First-principles data

Q: What does r2SCAN+rVV10 give for the reaction Si-C + H2 → Si-H + H-C of one molecule with one Si-C bond in hydrogenated amorphous silicon carbon nitride (SiCN:H) with 21 at.% H (model composition Si<sub>46</sub>N<sub>32</sub>C<sub>26</sub>H<sub>28</sub>) (at one 1.9 Å bond picked for a low product, with the attacked Si bonded to 2 N and 2 C, and the leaving C to 3 Si at angles of 110° and 117° to the bond, in the product) (remark: the glass is a bond-switching model; other bonds change too)?
A: The attacked-Si Bader charge is 2.90 e, the QTAIM charge of the leaving C atom is -2.04 e, the partial charge (Bader) on the attacking H of the molecule is -0.70 e and the Bader charge on the transferred H atom is 0.04 e.